Calculated properties

| Compound | Symmetry | Case | Method | Remark | Result |
|---|---|---|---|---|---|
| inverse Heusler Mn2CoGa | No. 216 | point defect Mo_Mn (next to 4 Co and 4 Mn), 1 of 16 replaced | rev-vdW-DF2 | doubtful | density of electronic states g(E) within roughly 0.4 eV on either side of the Fermi level 0.574 states/eV per atom; spin polarization near the Fermi level 54.77 %; total spin moment m_s of the cell 15.19 μ_B; maximum local spin moment 2.600 μ_B |
| calcium iridium gallium oxide (Ca2IrGaO6) | No. 12 | - | MS0 | - | density of electronic states g(E) within roughly 0.4 eV on either side of the Fermi level 0.360 states/eV per atom; spin polarization near the Fermi level -62.29 %; maximum local spin moment 1.102 μ_B |
| ordered Sn0.6Ge0.4 | No. 5 | neutral point defect V_Sn (site 6 of 6), cell size N_atoms = 30 | HSEsol | - | density of electronic states g(E) within roughly 0.4 eV on either side of the Fermi level 0.227 states/eV per atom |
| Sc-Cu compound Sc5Cu2 | No. 15 | - | optB88-vdW | - | density of electronic states g(E) within roughly 0.4 eV on either side of the Fermi level 1.087 states/eV per atom |
| C1 Hf1 N3 Zr3 | No. 99 | neutral point defect V_Zr (next to 4 C and 2 N), cell size N_atoms = 32 | MS1 | - | density of electronic states g(E) within roughly 0.4 eV on either side of the Fermi level 0.210 states/eV per atom |
| N1 Pu1 Te1 | No. 129 | - | SOGGA11 | - | density of electronic states g(E) within roughly 0.4 eV on either side of the Fermi level 1.653 states/eV per atom; spin polarization near the Fermi level 71.10 %; maximum local spin moment 3.999 μ_B |
| Mo2V2S3Te5 | P3m1 | neutral Te vacancy (site 5 of 5), 36-atom cell | rVV10 | - | density of electronic states g(E) within roughly 0.4 eV on either side of the Fermi level 0.393 states/eV per atom; spin polarization near the Fermi level -0.37 %; total spin moment m_s of the cell 4.487 μ_B; maximum local spin moment 0.895 μ_B |
| CaScSb | P4/nmm | neutral Xe interstitial, 24-atom cell | SCAN | - | density of electronic states g(E) within roughly 0.4 eV on either side of the Fermi level 0.796 states/eV per atom |
| Ca4RhAg3 | R-3m | - | r2SCAN+D3(BJ)-ATM | - | density of electronic states g(E) within roughly 0.4 eV on either side of the Fermi level 0.482 states/eV per atom |
| yttrium manganese platinum silicide (Y2MnPt3Si4) | No. 115 | point defect Mo_Mn, 1 of 4 replaced | DFT-LDA | - | density of electronic states g(E) within roughly 0.4 eV on either side of the Fermi level 0.483 states/eV per atom; spin polarization near the Fermi level -10.60 %; total spin moment m_s of the cell 8.235 μ_B; maximum local spin moment 2.830 μ_B |
| Fe-Rh-Co compound FeRh2Co | No. 119 | neutral point defect V_Rh (site 2 of 2), cell size N_atoms = 32 | optPBE-vdW | - | density of electronic states g(E) within roughly 0.4 eV on either side of the Fermi level 1.438 states/eV per atom; spin polarization near the Fermi level -2.77 %; total spin moment m_s of the cell 33.74 μ_B; maximum local spin moment 2.562 μ_B |
| Ca3Au2Zn9 | C2/m | neutral Au interstitial, 28-atom cell | HSEsol | - | density of electronic states g(E) within roughly 0.4 eV on either side of the Fermi level 0.291 states/eV per atom |
| Ba-Ir-Al-In compound BaIrAl2In2 | No. 26 | - | DFT-LDA | - | density of electronic states g(E) within roughly 0.4 eV on either side of the Fermi level 0.319 states/eV per atom |
| Y2VIr3 | R-3m | neutral V vacancy, 24-atom cell | hybrid DFT (HSE06) | - | density of electronic states g(E) within roughly 0.4 eV on either side of the Fermi level 0.403 states/eV per atom |
| zirconium tantalum molybdenum carbide (Zr2Ta2MoC5) | No. 12 | neutral point defect Mo_Ta, cell size N_atoms = 30 | DFT (PBEsol) | - | density of electronic states g(E) within roughly 0.4 eV on either side of the Fermi level 0.301 states/eV per atom |
| Ti-Nb-In compound Ti2NbIn | No. 225 | point defect Zn_In, 1 of 8 replaced | DFT (r2SCAN) | - | density of electronic states g(E) within roughly 0.4 eV on either side of the Fermi level 0.945 states/eV per atom |